| Crystal | Symmetry | System | Method | Result |
|---|---|---|---|---|
| ordered Sn0.5Ge0.5S0.25Te0.75 | Pm, No. 6 | neutral vacant tellurium site (VTe) (next to 1 Ge and 2 Sn), calculated in a cell of 32 atoms | r2SCAN+rVV10 | average outward displacement of the defect's nearest neighbors -0.590 Å; maximum change in position of a host atom 0.651 Å |
| CrAl(101) surface | P4/nmm, No. 129 | 10.6 Å thick layer | HSE | calculated E_gap 0.00 eV |